Calculated properties

Crystal & Symmetry & Case & Theory & Cleavage energy E$_{cl}$ [J m-2] \\
\hline
monoclinic SnSb$_3$Te$_6$ & Cm, monoclinic & nanosheet, layer number N = 1 & r2SCAN+D3(BJ) & 0.37 \\